Computed values

crystal & space group & functional & remark & result \\
\hline
Ta$_3$VIr$_4$ & No. 10 & r²SCAN & - & single-crystal elastic constant C46 43.5 GPa \\
Mg$_4$Pd$_5$Sn$_4$ & No. 160 & r²SCAN & - & single-crystal elastic constant C11 146 GPa; single-crystal elastic constant C12 76.1 GPa; single-crystal elastic constant C13 65.7 GPa; single-crystal elastic constant C33 146 GPa; single-crystal elastic constant C44 32.1 GPa; single-crystal elastic constant C14 5.0 GPa \\
Ir$_2$GaB & No. 63 & r²SCAN & elastically unstable & single-crystal elastic constant C44 -10.1 GPa; single-crystal elastic constant C55 72.9 GPa; single-crystal elastic constant C66 29.4 GPa \\
LaY2N3 & C2/m & r²SCAN & - & single-crystal elastic constant C44 101 GPa; single-crystal elastic constant C55 101 GPa; single-crystal elastic constant C66 96.1 GPa; single-crystal elastic constant C15 1.4 GPa; single-crystal elastic constant C25 -3.5 GPa; single-crystal elastic constant C35 -0.8 GPa \\
Ir2HfSi & Cmcm & r²SCAN & - & single-crystal elastic constant C44 79.8 GPa; single-crystal elastic constant C55 138 GPa; single-crystal elastic constant C66 128 GPa \\
YNiSi$_3$ & No. 65 & r²SCAN & - & single-crystal elastic constant C44 90.5 GPa; single-crystal elastic constant C55 79.5 GPa; single-crystal elastic constant C66 103 GPa \\
C$_9$H$_{14}$CuF$_3$O$_3$S & No. 2 & r2SCAN+rVV10 & - & single-crystal elastic constant C11 18.9 GPa; single-crystal elastic constant C12 8.5 GPa; single-crystal elastic constant C13 8.0 GPa; single-crystal elastic constant C22 18.6 GPa; single-crystal elastic constant C23 12.7 GPa; single-crystal elastic constant C33 29.1 GPa \\
MgHg4Se5 & I-4m2 & r2SCAN+rVV10 & - & single-crystal elastic constant C11 72.1 GPa; single-crystal elastic constant C12 30.6 GPa; single-crystal elastic constant C13 46.7 GPa; single-crystal elastic constant C33 60.5 GPa; single-crystal elastic constant C44 20.6 GPa; single-crystal elastic constant C66 7.2 GPa \\
La$_2$CrRh$_3$As$_4$ & No. 115 & r²SCAN & - & single-crystal elastic constant C11 182 GPa; single-crystal elastic constant C12 86.2 GPa; single-crystal elastic constant C13 97.1 GPa; single-crystal elastic constant C33 182 GPa; single-crystal elastic constant C44 62.9 GPa; single-crystal elastic constant C66 45.4 GPa \\
RbTbCdTe3 & Cmcm & r2SCAN+rVV10 & - & single-crystal elastic constant C44 5.0 GPa; single-crystal elastic constant C55 19.2 GPa; single-crystal elastic constant C66 16.3 GPa \\
K$_4$U$_5$O$_{15}$(TeO$_3$)$_2$ & No. 2 & r²SCAN & - & single-crystal elastic constant C24 14.9 GPa; single-crystal elastic constant C25 9.8 GPa; single-crystal elastic constant C26 -13.7 GPa; single-crystal elastic constant C34 12.1 GPa; single-crystal elastic constant C35 25.2 GPa; single-crystal elastic constant C36 4.6 GPa \\
Ti$_5$Fe$_6$Al & No. 71 & r²SCAN & - & single-crystal elastic constant C44 99.3 GPa; single-crystal elastic constant C55 154 GPa; single-crystal elastic constant C66 99.6 GPa \\